DFT results

Crystal & Case & Method & Remark & Electronic energy of the singlet state with respect to the triplet state [eV] \\
\hline
gaseous Hf(MeCp)⁻ & triplet, anion of: (methylcyclopentadienyl)hafnium & B2GP-PLYP-D3(BJ)//ωB97X-D3(BJ) & a ground state's spin is unsure; spin-contaminated; more diffuse functions might bind the anion more & 0.02 \\